| Formula | Functional | Remark | Result |
|---|---|---|---|
| isolated osmium adatom at a B step on Os(0001) | transition-state theory on PBEsol with r2SCAN+rVV10's prefactor | the same calculation in r2SCAN+rVV10 missed its lab check on barriers; the prefactor is assumed, and may be tenfold off | exchange rate per path for step descent at 25 °C 4.9e-05 s⁻¹; exchange rate per path for step descent at 100 °C 0.12 s⁻¹; exchange rate per path for step descent at 250 °C 900 s⁻¹; exchange rate per path for step descent at 400 °C 130000 s⁻¹ |
| a single Sb adatom at an A step (with a square microfacet) of Co(0001) | transition-state theory on r2SCAN+rVV10 with RPBE's prefactor | this method missed its lab check on barriers; the prefactor is assumed, and may be tenfold off | exchange rate per path for step descent at 25 °C 9.6e+07 s⁻¹; exchange rate per path for step descent at 100 °C 6.4e+08 s⁻¹; exchange rate per path for step descent at 250 °C 5.6e+09 s⁻¹; exchange rate per path for step descent at 400 °C 1.9e+10 s⁻¹ |
| a single Zr adatom at a close-packed step of V(110) | transition-state theory on RPBE with PBEsol's prefactor | the same calculation in r2SCAN+rVV10 missed its lab check on barriers; the prefactor is assumed, and may be tenfold off | exchange rate per path for step descent at 25 °C 1.4e+06 s⁻¹; exchange rate per path for step descent at 100 °C 2.4e+07 s⁻¹; exchange rate per path for step descent at 250 °C 6.2e+08 s⁻¹; exchange rate per path for step descent at 400 °C 3.8e+09 s⁻¹ |
| a single Bi adatom at a close-packed step of Ta(110) | transition-state theory on RPBE with PBEsol's prefactor | the same calculation in r2SCAN+rVV10 missed its lab check on barriers; the prefactor is assumed, and may be tenfold off | exchange rate per path for step descent at 25 °C 0.00028 s⁻¹; exchange rate per path for step descent at 100 °C 0.38 s⁻¹; exchange rate per path for step descent at 250 °C 1500 s⁻¹; exchange rate per path for step descent at 400 °C 140000 s⁻¹ |
| isolated Bi(ads) at step B (triangular microfacet) of Au(111) | transition-state theory on r2SCAN+rVV10 | this method missed its lab check on barriers; the prefactor is assumed, and may be tenfold off; only a scale, as the barrier is under 3 kT | exchange rate per path for step descent at 400 °C 9.7e+10 s⁻¹ |
| a single Zn adatom at an A step (with a square microfacet) of Cu(111) | transition-state theory on r2SCAN+rVV10 | this method missed its lab check on barriers; the prefactor is assumed, and may be tenfold off | exchange rate per path for step descent at 25 °C 470000 s⁻¹; exchange rate per path for step descent at 100 °C 9.7e+06 s⁻¹; exchange rate per path for step descent at 250 °C 3e+08 s⁻¹; exchange rate per path for step descent at 400 °C 2e+09 s⁻¹ |
| a single Ti adatom at a close-packed step of Rh(100) | transition-state theory on RPBE with PBEsol's prefactor | the same calculation in r2SCAN+rVV10 missed its lab check on barriers; the prefactor is assumed, and may be tenfold off | exchange rate per path for step descent at 25 °C 20 s⁻¹; exchange rate per path for step descent at 100 °C 3400 s⁻¹; exchange rate per path for step descent at 250 °C 1.2e+06 s⁻¹; exchange rate per path for step descent at 400 °C 3.1e+07 s⁻¹ |
| single W adatom at a close-packed step of Pt(100) | transition-state theory on PBEsol with r2SCAN+rVV10's prefactor | the same calculation in r2SCAN+rVV10 missed its lab check on barriers; the adatom is metastable, as it's lower once it enters or rearranges the surface; the prefactor is assumed, and may be tenfold off | exchange rate per path for step descent at 25 °C 2.6e+10 s⁻¹; exchange rate per path for step descent at 100 °C 6.9e+10 s⁻¹ |
| isolated Cr adatom on Pd(111) at an A step (square microfacet) | transition-state theory on RPBE with PBEsol's prefactor | the same calculation in r2SCAN+rVV10 missed its lab check on barriers; the slab's magnetism may be an artefact; the prefactor is assumed, and may be tenfold off | exchange rate per path for step descent at 25 °C 4.2e+09 s⁻¹; exchange rate per path for step descent at 100 °C 1.5e+10 s⁻¹; exchange rate per path for step descent at 250 °C 6.3e+10 s⁻¹ |
| Ru adatom on Ru(0001) at a B step with a triangular microfacet and W at every third edge site | transition-state theory on r2SCAN+rVV10 with PBEsol's prefactor | this method missed its lab check on barriers; the slab's magnetism may be an artefact; the added element's arrangement is assumed; the prefactor is assumed, and may be tenfold off | exchange rate per path for step descent at 25 °C 0.029 s⁻¹; exchange rate per path for step descent at 100 °C 20 s⁻¹; exchange rate per path for step descent at 400 °C 2.1e+06 s⁻¹ |
| a single Zn adatom at a B step (with a triangular microfacet) of Zn(0001) | transition-state theory on PBEsol with r2SCAN+rVV10's prefactor | the same calculation in r2SCAN+rVV10 missed its lab check on barriers; the prefactor is assumed, and may be tenfold off; only a scale, as the barrier is under 3 kT | exchange rate per path for step descent at 25 °C 1.3e+11 s⁻¹; exchange rate per path for step descent at 100 °C 1.9e+11 s⁻¹; exchange rate per path for step descent at 250 °C 2.8e+11 s⁻¹; exchange rate per path for step descent at 400 °C 3.4e+11 s⁻¹ |
| isolated In adatom on Hf(0001) at an A step (square microfacet) | transition-state theory on RPBE with PBEsol's prefactor | the same calculation in r2SCAN+rVV10 missed its lab check on barriers; the slab's magnetism may be an artefact; the prefactor is assumed, and may be tenfold off | exchange rate per path for step descent at 25 °C 8.8 s⁻¹; exchange rate per path for step descent at 100 °C 1700 s⁻¹; exchange rate per path for step descent at 250 °C 690000 s⁻¹; exchange rate per path for step descent at 400 °C 1.9e+07 s⁻¹ |
| isolated Bi adatom on Ti(0001) at an A step (square microfacet) | transition-state theory on PBEsol | the same calculation in r2SCAN+rVV10 missed its lab check on barriers; the prefactor is assumed, and may be tenfold off; only a scale, as the barrier is under 3 kT | exchange rate per path for step descent at 100 °C 7e+10 s⁻¹; exchange rate per path for step descent at 250 °C 1.4e+11 s⁻¹; exchange rate per path for step descent at 400 °C 2.1e+11 s⁻¹ |
| a single Pt adatom at a close-packed step of Ni(100) | transition-state theory on r2SCAN+rVV10 with RPBE's prefactor | this method missed its lab check on barriers; the prefactor is assumed, and may be tenfold off | exchange rate per path for step descent at 25 °C 0.0028 s⁻¹; exchange rate per path for step descent at 100 °C 2.8 s⁻¹; exchange rate per path for step descent at 250 °C 7200 s⁻¹; exchange rate per path for step descent at 400 °C 560000 s⁻¹ |